First-principles data

BaSrTi2O6 in P4/mmm, tetragonal, with the lattice vectors of BaSrHf2O6 by DFT-PBEsol (remark: doubtful) → hole effective mass m_h* harmonically averaged over directions 1.232 m_0
LaCuCr3O8 in P3m1, trigonal by PBE+U → magnetization M 0.46 μ_B/atom
Cu3Au2Ag3Sn4 in P2/m, monoclinic by SevenNet-0 (machine-learned potential) (remark: without LO-TO splitting) → maximum zone-center phonon frequency (no LO-TO splitting) 178 1/cm
HfZrGe2O8 in C2/m, monoclinic by DFT-PBEsol → Hill shear modulus 83.90 GPa, polycrystalline Young's modulus (Hill) 211.5 GPa, ν (Hill average) 0.260, polycrystalline longitudinal sound velocity 6.240 km/s, polycrystalline transverse sound velocity 3.553 km/s
Sr4V2CO9 in Imm2, orthorhombic by PBE+U → largest local spin magnetic moment μ_spin 1.910 μ_B
YAlO3 in Cm, monoclinic by DFT-PBE (remark: without LO-TO splitting) → maximum zone-center phonon frequency (no LO-TO splitting) 752 1/cm
RbLaS2 in R-3m, rhombohedral, ε_biax = -2.4% in the (10-10) plane by DFT-PBEsol → energy difference ΔE with respect to the unstrained lattice 8.483 meV per atom, ⟨σ_∥⟩ (tension positive) -1.956 GPa
CoPtPdNi in Pmmm, orthorhombic by DFT-PBE → unit-cell edge length a 3.636 Å, cell length b 3.819 Å, cell parameter along the c axis 3.858 Å, volumetric mass density 12.99 g/cm3, average distance from each atom to its closest neighbor 2.637 Å
Be3InPSb2 in P-6m2, hexagonal by MACE-MPA-0 (machine-learned potential) → cell volume per atom 19.8 Å³ per atom
3R-TaS2 by PBE+D3(BJ) → C13 7.25 GPa, C33 61.09 GPa, C44 14.32 GPa, ν (Hill average) 0.246
ScTaO4 in Pnc2, orthorhombic by DFT (LDA) → calculated minimum direct band gap 3.507 eV
HfVSe4 in R-3m, rhombohedral by DFT-PBEsol → formation energy per atom -0.68 eV atom⁻¹